Computed values

Q: What does DFT (PBEsol) give for a neutral As vacancy defect in orthorhombic As1 Ga3 P1 Sb1 (Imm2) (cell size N_atoms = 30)?
A: The mean outward shift of the defect site's first shell of neighbours is -0.243 Å and the largest shift of a host atom is 0.631 Å.

Task: estimate the PW91 result for a neutral Ir vacancy defect (next to 9 Ir and 3 Ru) in monoclinic Ir6 Ru1 (C2/m) (Ru-rich environment, 28 atoms per supercell) (remark: doubtful: it includes the strain energy of another functional's geometry).
Answer: formation energy 1.9 eV

Task: estimate the PBE+D3(BJ) result for the rhombohedral caesium oxide (11-20) surface (R-3m) (slab thickness = 10.7 Å).
Answer: ionization potential 2.1 eV

Q: What does DFT (PBEsol) give for a B atom occupying a Si lattice site in rhombohedral zinc silicon nitride (R3m) (1 out of 7)?
A: The calculated widest gap near the Fermi level is 1.172 eV and the calculated gap between filled and empty levels is 0.000 eV.